Simulation summary

According to r²SCAN-L, a neutral nickel vacancy (V_Ni) in BaCa2LaNi (space group No. 123) (30 atoms/cell) has a D(E) averaged from about 0.4 eV below to about 0.4 eV above EF of 1.018 states/eV per atom.

At the HSEsol level, a 2D form of InSb2Se (space group No. 160) (layer count 1) shows a computed energy band gap of 0.00 eV.

At the DD-r²SCANH+SOC level, Al7PSb6 (space group No. 119) shows a computed max. energy gap near EF of 1.381 eV and a computed energy gap between occupied and unoccupied states of 1.381 eV.

According to PBEsol, an iron atom occupying a silicon lattice site (Fe_Si) in orthorhombic zinc silicon nitride (sublattice concentration 1/8) has a total spin magnetic moment of the cell of 4 Bohr magnetons and a max. atomic spin moment ms of 2.815 Bohr magnetons.

According to LDA, the (001) facet of Ru2CoAl2 (space group No. 139) (film thickness 14.0 Å) has a computed energy band gap of 0.00 eV.

At the HSE06 level, the (100) facet of Pd5Se4 (space group No. 14) (film thickness 12.9 Å) shows a computed energy band gap of 0.00 eV.

At the LDA level, the (10-10) surface of Hf3IrAu2Al3 (space group P-62m) (17.3 Å film) (remark: doubtful: it includes the strain energy of another functional's geometry) shows an E_surf of 2.30 J/m2.

At the PBEsol level, Hg2SiS4 (space group No. 121) shows a lowest optical-branch frequency at the BZ center (negative for an imaginary mode) of 32.41 cm^-1, a mean electronic dielectric constant ε∞ of 7.261 and an isotropically averaged refractive index n(λ → ∞) of 2.695.

At the r²SCAN+SOC level, a neutral scandium vacancy (V_Sc) in LaScPd6 (space group No. 123) (supercell size: 32 atoms, reference: pure elements) shows a formation energy E_f of 5.06 eV.

According to MS1, Pd5Ag (space group No. 123) has a D(E) averaged from about 0.2 eV below to about 0.2 eV above EF of 1.526 states/eV per atom.

According to HSE06+D3(BJ), Zr4S2Se5Te (space group No. 156) has a D(E) averaged from about 0.4 eV below to about 0.4 eV above EF of 0.156 states/eV per atom.

At the r²SCAN+SOC level, the (110) facet of WMoGe2Si2 (space group No. 123) (film thickness 4.6 Å) shows a WF of 4.44 eV.

At the r2SCAN level, the (100) surface of BaPt2Al2 (space group P4/nmm) (6.6 Å film) shows an E_surf of 0.86 J/m2.

According to HSE06, a tin atom occupying an indium lattice site (Sn_In) in Ti2InN (space group No. 166) (sublattice concentration 1/7) has a substitution energy of 0.19 eV.

According to r2SCAN, a gallium atom occupying an aluminum lattice site (Ga_Al) (13-fold site) in phi-Mn3Al10 (sublattice concentration 1/20) has a substitution energy of 0.29 eV.

At the HISS level, the (10-11) facet of Cu3Si2 (space group No. 166) (film thickness 4.6 Å) shows a WF of 4.38 eV.

According to TM, the (010) facet of MgHgS2 (space group No. 33) (film thickness 12.2 Å) has an electron affinity χ of 4.15 eV.

At the r²SCAN+SOC level, the (10-11) facet of D019 Ti3Sn (space group No. 194) (film thickness 3.4 Å) shows an E_surf of 1.94 J/m2.

According to r2SCAN, the (001) facet of VGa2Al8 (space group No. 2) (film thickness 13.9 Å) (remark: doubtful: it includes the strain energy of another functional's geometry) has an E_surf of 0.97 J/m2.

According to PBEsol+DMFT, MnNi6Zn (space group No. 123) has a maximum long-time d-shell magnetic moment in the paramagnetic phase of 3.242 Bohr magnetons and a largest instantaneous d-electron local moment of 3.476 Bohr magnetons.

According to MACE-MPA-0 (machine-learned potential), MnCoRh2Al4 (space group No. 107) has a shear modulus (VRH average) of 90.29 GPa, a Young's modulus (Voigt–Reuss–Hill average) of 225.7 GPa, a frequency of the highest optical mode at Γ in the computed cell of 349.7 cm^-1, a ΔH_mix relative to MnCo3Al4 (P4/mmm) and MnRh3Al4 (P4/mmm) of 17.13 meV/atom, a Hill-averaged Poisson ratio of 0.250 and a longitudinal acoustic velocity (polycrystalline average) of 6.292 km s⁻¹.

At the HSE06 level, BaZnCr2O8 (space group No. 148) shows a computed max. energy gap near EF of 4.292 eV and a computed energy gap between occupied and unoccupied states of 4.292 eV.

At the PBEsol+DMFT level, the (001) surface of VCr2 (space group I4/mmm) (12.9 Å film) shows a maximum long-time d-shell magnetic moment in the paramagnetic phase of 2.204 Bohr magnetons and a largest instantaneous d-electron local moment of 2.957 Bohr magnetons.

At the HSE06 level, the (11-20) surface of Ti2RhNiSb2 (space group R3m) (8.4 Å film) (remark: doubtful) shows a computed minimum direct band gap of 0.428 eV.